r²SCAN shifted to the HSE06 gap gives rhombohedral Mg<sub>2</sub>Cr<sub>3</sub>TiS<sub>8</sub> (R-3m) a refractive index at 589 nm (across c) of 2.31 and a refractive index at 589 nm (along c) of 2.15.